First-principles data

PBEsol on r2SCAN geometries run on trimolybdenum silicide (Mo3Si) (space group #223), Ru_Mo, chemical potentials bounded by the elemental phases or spontaneous vacancy formation, competing compounds not considered (remark: not checked against measurements) finished: dissolution energy of Ru from bulk Ru (Mo-rich) = 0.58 eV, dissolution energy of Ru from bulk Ru (Si-rich) = 0.09 eV
PBEsol on r2SCAN geometries run on tantalum diboride (TaB2) (space group #191), Li_i (remark: not checked against measurements; it pushes an atom of B off its site) finished: solution energy of Li relative to bulk Li = 6.09 eV